Computed values

formula	space group	functional	result
Cu5NiCl12	C2/m	r2SCAN+U+rVV10	nearest neighbours (Cu–Cl) 2.28 Å; nearest neighbours (Ni–Cl) 2.35 Å
Ca2MnGeO6	No. 14	r2SCAN+U shifted to the HSE06 gap	refractive index at long wavelengths 2.26; electronic permittivity 5.12; refractive index at 589 nm 2.40; birefringence at long wavelengths 0.012; birefringence at 589 nm 0.015; onset of direct absorption at 1 per μm 3.08 eV
Ti4MnRh5	No. 123	r²SCAN	plasma frequency 4.26 eV; rms Fermi velocity 3.48 ×10⁵ m/s; resistivity times mean free path 9.83 ×10⁻¹⁶ Ω m²; lowest plasma frequency 2.17 eV; highest plasma frequency 4.98 eV; resistivity times mean free path along best axis 7.19 ×10⁻¹⁶ Ω m²
Sr3Pt4Sn4	No. 217	r²SCAN	volume 26 Å³ per atom
LaInSnBi	Pmmm	r2SCAN+rVV10	quadrupole coupling size (Bi) 549 MHz; highest NQR line (Bi) 91.2 MHz
NH4VO2(SO4)·3H2O	P21	HSE	calculated band gap 4.7 eV
Mg4In5Sn2	No. 10	r²SCAN	permittivity at 633 nm (ε1) -31; permittivity at 633 nm (ε2) 17
La3Ni2Ir7	No. 166	r²SCAN	states at Fermi level with spin-orbit coupling 0.89 per eV per atom; cohesive energy with spin-orbit coupling 6.07 eV/atom
FrPtP	No. 14	r2SCAN+rVV10	resistivity times mean free path along worst axis 469 ×10⁻¹⁶ Ω m²
VOCl	Pmmn	r2SCAN+U+rVV10	mean Bader charge (V) 1.90 e; mean Bader charge (O) -1.27 e; mean Bader charge (Cl) -0.63 e
chromium pentafluoride	No. 15	r2SCAN+U+rVV10	energy above hull 57 meV/atom; density 3.37 g/cm³
Cd3SnCl8	R-3m	r2SCAN+rVV10	distance to the next valence band 1.44 eV